{"formula": "Ba₃In(BO₃)₃", "sg": "R-3, #148", "case": "at 300 kelvin", "xc": "DFT (r2SCAN)", "frequency below which heat is carried in 100 nm grains (50%) [cm-1]": 48, "frequency below which heat is carried in 100 nm grains (90%) [cm-1]": 133}